Calculated properties

We ran HSE06 on interstitial O in α-Al2O3 [R-3c] (charge +1, spin 1/2, about C1 symmetry, nucleus: O with 1 O at 1.33 Å and 3 Al at 1.90 to 2.08 Å, 1.33 Å from the atom with the most spin) and found that its a_iso(¹⁷O) is -18.0 MHz, its ¹⁷O anisotropic hfi parameter (A∥ − a)/2 is -36.5 MHz, its e²qQ/h for ¹⁷O is -15.1 MHz, its η is 0.47, its site spin magnetisation (Voronoi-cell integration) is 0.178 electrons and its s contribution to the site's PAW-sphere spin magnetisation is 0.003 electrons. When an O atom (bonded to 1 In and 3 Zn; 2.81 Å from the defect) at interstitial H (charge -1; as a hydroxyl; nearest metals Zn at 2.3 Å, Zn at 2.4 Å, Ga at 3.0 Å, In at 3.0 Å and Zn at 3.0 Å) in reduced-density amorphous InGaZnO₄ (ρ = 5.53 g cm⁻³) is calculated with HSE06 on r2SCAN geometries (remark: such values missed their lab check; a learned potential made the glass; metals trap two of the electrons, and in HSE06 such forms are almost never as stable as charge +1; includes a lasting rearrangement of the glass; the sign means little, as η is near 1), the ¹⁷O quadrupolar coupling constant C_Q is 3.76 MHz. We ran PBE0-D3(BJ)//ωB97X-D3(BJ) on the gas-phase dissociative electron attachment e⁻ + SnMe2Cl2 → SnMeCl2⁻ + CH3 (remark: not checked against measurements) and found that its thermodynamic threshold (T = 0 K) is -0.21 eV. When gaseous MnH (name: manganese monohydride) is calculated with ωB97M-V without VV10//ωB97X-D3(BJ) (remark: a ground state's spin is unsure), the magnitude of the dipole moment is 1.16 D. We ran r2SCAN on oxygen vacancy near the a-HfO₂/a-InGa₃Zn₂O₈ interface (2.5 Å into the amorphous InGa3Zn2O8 from interface 1) (remark: one site in one model; one charge is only metastable; the glass itself may hold the carrier; includes a wider rearrangement of the stack; a lower structure may be missing; the same calculation in HSE06 missed its lab check) and found that its (+2/+1) charge transition level above the VBM of amorphous InGa₃Zn₂O₈ is 2.27 eV and its (+2/0) charge transition level above the VBM of amorphous InGa₃Zn₂O₈ is 1.86 eV. When Ru thermal ALD on Ru(0001) with Ru(dmpd)2 as precursor and CH₃OH as co-reactant (doses: 10 Pa for 2 s then 100 Pa for 10 s, with 5 s purges, dmpd: 2,4-dimethylpentadienyl) is calculated with a mean-field microkinetic model on rev-vdW-DF2 (worse than guessing on published processes) (remark: this model missed its lab check; the model has no sink for the precursor's carbon, so any that stays limits growth; no growth of Ru, with solid C favoured; that may be false, as this functional puts deposition too far uphill), the net per-cycle Ru growth at 100 °C is 0.00 atoms/nm², the net per-cycle Ru growth at 200 °C is 0.00 atoms/nm², the net per-cycle Ru growth at 300 °C is 0.00 atoms/nm² and the net per-cycle Ru growth at 400 °C is 0.00 atoms/nm². When gaseous Ir(OH) (name: hydroxoiridium) is calculated with ωB97M-V//ωB97X-D3(BJ) (remark: not checked against measurements; a ground state's spin is unsure; not a one-electron transition, so may not be a spectrum's first strong band), the anion VDE is 1.29 eV. We ran LDA on rescaled PBEsol geometries on a kink site on a step edge running along [011] on the (100) face of copper [Fm-3m, cubic] (unreconstructed, from the vicinal (11 -2 1) surface with kinks 7.6 Å apart and terraces 9.3 Å wide) (remark: the same calculation in r2SCAN+rVV10 missed its lab check; not converged with the slab's thickness or the k-mesh) and found that its kink energy is 147 meV, its average thermal kink spacing estimated at 25 °C for non-interacting kinks is 38 nm, its average thermal kink spacing estimated at 200 °C for non-interacting kinks is 4.8 nm and its average thermal kink spacing estimated at 400 °C for non-interacting kinks is 1.8 nm. When the etch step *WO + *F → WOF(g) (the W is an adatom, and takes F from the terrace) on W(110) with 0.9×10¹⁴ cm⁻² F adsorbed on the terrace (1.13 nm² cell) is calculated with r2SCAN+rVV10 (remark: not checked against measurements; the open-shell product is less sure), the ΔE_r for forming the separated products is 5.45 eV and the desorption energy of the volatile product is 6.48 eV. We ran PBEsol on a single Cu adatom on bare rutile TiO2(110) (remark: the same calculation in r2SCAN+rVV10 missed its lab check on metal adatoms; depends on the slab's thickness) and found that its adsorption energy relative to the free atom (negative = bound) is -2.141 eV. When the gas-phase dissociation AlMe(NHMe) → AlMe + NHMe is calculated with PBE0-D3(BJ)//ωB97X-D3(BJ) (remark: not checked against measurements), the bond dissociation energy at 0 K is 2.69 eV. We ran r2SCAN+rVV10 on an N atom (in C9H24HfN3; bonded to 2 C and Hf; one of 2 alike) of the adsorbed product of the step O-H* + Hf(NEtMe)4 → O-Hf(NEtMe)3* + HNEtMe on hydroxylated monoclinic HfO2(001), with 7.6 bridging OH per nm² (coverage 0.95 per nm²) (remark: the product may have lower forms) and found that its bond length d(N-C) is 1.45 Å, its bond length d(N-Hf) is 2.08 Å and its height relative to the topmost heavy atom of the surface before adsorption is 2.5 Å. When the gas-phase reaction TaEtCl4 → TaCl4 + Et is calculated with CCSD(T)//PBE0-D3(BJ), the reaction enthalpy for bond cleavage at 298 K is 216.4 kJ/mol. We ran harmonic transition-state theory on optB88-vdW//rev-vdW-DF2 on scission of surface-bound CH₂CH(C)O into surface-bound CH₂CHO and a carbon adatom on Mo(321) (remark: the same calculation in rev-vdW-DF2 missed its lab check on barriers) and found that its lg(k_fwd/s⁻¹) at 200 °C is 7.0, its lg(k_fwd/s⁻¹) at 300 °C is 8.1, its lg(k_fwd/s⁻¹) at 400 °C is 8.9 and its log10 of the reverse rate constant in s⁻¹ at 300 °C, per site at unit coverages is 6.5. When a peroxide defect formed by hole self-trapping (charge state +2) in amorphous In-Ga-Zn-O (In:Ga:Zn = 1:1:2) (on atoms within a few Å of an O site at the top of the valence band, originally bonded to Zn at 1.93 Å, In at 2.13 Å, Zn at 2.15 Å, In at 2.45 Å, Fermi level at the conduction band minimum, against the perfect film) is calculated with HISS (remark: a learned potential made the glass; not checked against measurements, and a related check on crystals missed; one site in one model; includes a lasting rearrangement of the glass), the energy of formation for charge state +2 is 4.96 eV. When solid Hf2(C6H18N4Si)2(NMe2)4 (C6H18N4Si has SMILES CN(C)[Si]([N-2])(N(C)C)N(C)C) (molecular crystal, space group P21/c, 2 formula units per primitive cell) is calculated with r2SCAN+rVV10//rev-vdW-DF2 (remark: the same calculation in rev-vdW-DF2 missed its lab check on differences between like compounds; melting and decomposition are ignored), the common logarithm of the equilibrium vapor pressure in Pa at 25 °C is -13.7, the common logarithm of the equilibrium vapor pressure in Pa at 175 °C is -2.1, the common logarithm of the equilibrium vapor pressure in Pa at 225 °C is 0.1, the common logarithm of the equilibrium vapor pressure in Pa at 275 °C is 2.0 and the subl. temp. (VP = 1 mmHg) is 552 K. We ran PBE0-D3(BJ) on the gas-phase reaction TaO(NH2)3 → TaO(NH2)2 + NH2 (remark: not checked against measurements; a structure keeps a stray imaginary mode) and found that its reaction enthalpy for bond cleavage at 298 K is 418.4 kJ/mol and its entropy of reaction, ΔS_rxn (T = 298 K, P = 1 bar) is 160 J/(mol K). When a freestanding 3.04 nm (110) film of nickel monoaluminide [Pm-3m, cubic] (15 atomic layers, with 8.6 O atoms/nm² adsorbed in an ordered layer on the top face) is calculated with r2SCAN (remark: this method missed its lab check on elements' work functions), the work function Φ averaged over both faces is 5.26 eV. We ran r2SCAN+rVV10//rev-vdW-DF2 on a (1 3 0) slab of zirconium disilicide [Cmcm, orthorhombic] (outer planes as cut: Si/Zr/Si/Si at depths of 0.0/0.1/0.3/1.7 Å, axes: 3.7 × 14.8 × 3.7 Å) (remark: not checked against measurements) and found that its surface energy σ is 2.71 J/m2. When a Br atom (bonded to Si of the surface) of reacted HBr (split into Br (on Si) and H (on Si)) on bare NiSi(010), in the setting Pnma, whose b is the shortest axis (coverage 0.89 per nm²) is calculated with r2SCAN+rVV10 (remark: the thin slab distorts; the surface is metastable, as it has a lower form; other products may be lower), the adsorbate–surface Br–Si bond length is 2.27 Å and the height relative to the topmost heavy atom of the surface before adsorption is 2.2 Å. We ran r2SCAN on the 108 O atoms in amorphous In₂O₃ (a-In₂O₃) (defect-free, quenched sample 4) (remark: such values missed their lab check; a learned potential made the glass) and found that its absolute oxygen-17 quadrupolar coupling C_Q averaged over all oxygen atoms is 2.94 MHz, its mean abs(C_Q) of ¹⁷O (32 sites, O–metal CN = 3) is 4.49 MHz and its mean abs(C_Q) of ¹⁷O (75 sites, O–metal CN = 4) is 2.28 MHz. When a Zn atom (bonded to 3 O; to 4 O without the defect; 2.40 Å from the defect) at interstitial H (charge -1; as a hydroxyl; nearest metals Zn at 2.4 Å, Zn at 2.5 Å, Zn at 2.5 Å, Zn at 2.6 Å and Zn at 2.7 Å) in amorphous indium zinc oxide with an atomic In:Zn ratio of 1:5 is calculated with HSE06 on r2SCAN geometries (remark: such values missed their lab check; a learned potential made the glass; metals trap two of the electrons, and in HSE06 such forms are almost never as stable as charge +1; includes a lasting rearrangement of the glass), the nuclear quadrupole coupling constant C_Q of ⁶⁷Zn is 9.9 MHz. When the reaction TiCl₄(g) + 7/6 Al(CH₃)₃(g) → TiAl(s) + 1/6 AlCl₃(g) + 7/2 CH₃Cl(g), per TiCl₄ consumed is calculated with RPBE//rev-vdW-DF2 (remark: this method missed its lab check, putting depositions too far uphill), the electronic energy of reaction is 4.21 eV, the ΔG at 200 °C with each gas at 1 bar is 3.68 eV, the ΔG at 300 °C with each gas at 1 bar is 3.56 eV and the ΔG at 400 °C with each gas at 1 bar is 3.44 eV. We ran LDA on wurtzite Al₀.₆₇Sc₀.₃₃N doped with Ge (18.8% of cation sites), charge-compensated by cation vacancies (6.25% of cation sites) (stress-free, one quasi-random Al20Sc16Ge9N48 cell, single domain) (remark: not checked against measurements) and found that its elastic stiffness constant C11 is 265 GPa, its elastic stiffness constant C12 is 136 GPa, its elastic stiffness constant C13 is 117 GPa, its elastic stiffness constant C33 is 188 GPa and its elastic stiffness constant C44 is 92 GPa.